Crystal & Space group & Method & Formation energy [eV/atom] \\
\hline
WTi$_{2}$C$_{2}$Si & P$\bar{6}$m2 & PET-MAD-S 1.6 (machine-learned potential) & -0.7 \\